compound & case & functional & remark & result \\
\hline
vacuum-separated HfO$_{2}$ (011) slab containing 8 cation planes and constructed from the non-centrosymmetric orthorhombic structure (space group Pca2_1) & polar axis c, 1×2 cell, with 3 × (F⁻ added on the positive face and O replaced by F on the negative face) per 74 Å² cell & r²SCAN+rVV10 & not checked against measurements; it may have no barrier to the lower form; only metastable & average nearest-neighbour bond length in cation plane 7 starting from the polarisation's positive face 2.123 Å; average nearest-neighbour bond length in cation plane 8 starting from the polarisation's positive face 2.049 Å \\
vacuum-separated ZrO$_{2}$ (101) slab containing 8 cation planes and constructed from the non-centrosymmetric orthorhombic structure (space group Pca2_1) & polar axis c, 1×2 cell, with 1 × (OH⁻ added on the positive face and H⁺ added on the negative face) per 74 Å² cell & r²SCAN+rVV10 & not checked against measurements & average nearest-neighbour bond length in cation plane 7 starting from the polarisation's positive face 2.129 Å; average nearest-neighbour bond length in cation plane 8 starting from the polarisation's positive face 2.078 Å \\
a free-standing (001) film of 7 cation layers cut from monoclinic (P21/c) Hf0.5Zr0.5O2 & Hf and Zr in alternate planes, bare & r²SCAN+rVV10 & not checked against measurements & mean bond length in cation plane 7 from the higher-E$_{vac}$ surface 2.061 Å \\